Calculated properties

compound  case  functional  remark  reacting Ru-N distance at the transition state [angstrom]  reacting Ru-C distance at the transition state [angstrom]
amorphous Ta2O5 with 4.7 OH/nm²  reaction [C6H6N]* + Ru(tmm)(CO)3 → [C6H6N]Ru(tmm)(CO)2* + CO (Ru(tmm)(CO)3 = tricarbonyl(trimethylenemethane)ruthenium) at a full inhibitor layer of aniline (bound by aniline + OH* → C6H6N* + H2O; 3.9 per nm²), in-plane cell area 1.27 nm²  r2SCAN+rVV10  one patch of a glass that a learned potential made; the slab has a lower form  2.20  3.23
amorphous Si3N4 with 4.3×10¹⁴ cm⁻² NH2 and 4.3×10¹⁴ cm⁻² NH  reaction Ru(tmm)(CO)3 → Ru(tmm)(CO)2* + CO (Ru(tmm)(CO)3 = tricarbonyl(trimethylenemethane)ruthenium) at a full inhibitor layer of hexafluoroacetylacetone (enol) (bound by Hhfac + NH2* → C5HO2F6* + NH3; 1.7 per nm²), in-plane cell area 1.16 nm²  r2SCAN+rVV10  an unconfirmed saddle; one patch of a glass that a learned potential made; the slab has a lower form  2.77  2.72
amorphous SiO2 with 4.1 OH/nm²  reaction [C4H12NSi]* + Ru(dmbd)(CO)3 → [C4H12NSi]Ru(dmbd)(CO)2* + CO (Ru(dmbd)(CO)3 = tricarbonyl(2,3-dimethylbutadiene)ruthenium) at a full inhibitor layer of bis(dimethylamino)dimethylsilane (bound by SiMe2(NMe2)2 + H* → SiC4H12N* + C2H7N; 2.1 per nm²), in-plane cell area 1.45 nm²  r2SCAN+rVV10  an unconfirmed saddle; one patch of a glass that a learned potential made; the slab has a lower form  2.82  2.52
bare Ru(0001)  reaction [C5H5N]* + Ru(tmm)(CO)3 → [C5H5N]Ru(tmm)(CO)2* + CO (Ru(tmm)(CO)3 = tricarbonyl(trimethylenemethane)ruthenium) at a full inhibitor layer of pyridine (bound by pyridine → pyridine*; 2.5 per nm²), 1.57 nm² cell  r2SCAN+rVV10  an unconfirmed saddle  2.91  2.72
amorphous TiO2 with 4.1 OH/nm²  reaction [C4H12NSi]* + Ru(tmm)(CO)3 → [C4H12NSi]Ru(tmm)(CO)2* + CO (Ru(tmm)(CO)3 = tricarbonyl(trimethylenemethane)ruthenium) at a full inhibitor layer of bis(dimethylamino)dimethylsilane (bound by SiMe2(NMe2)2 + H* → SiC4H12N* + C2H7N; 2.0 per nm²), less one molecule per cell,, in-plane cell area 1.46 nm²  r2SCAN+rVV10  an unconfirmed saddle; one patch of a glass that a learned potential made  3.28  3.10